Computed values

SevenNet-l3i5 (machine-learned potential) run on MgAg2SnTe3Se [Cm] finished: ΔEf = -0.4 eV per atom
r2SCAN+SOC run on Ca2NbPt3Ge4 [P-4m2], neutral Pt on the Ge site (site 2 of 3), 30-atom cell, from the pure elements (remark: doubtful: it includes the strain energy of another functional's geometry) finished: energy of formation = 0.6 eV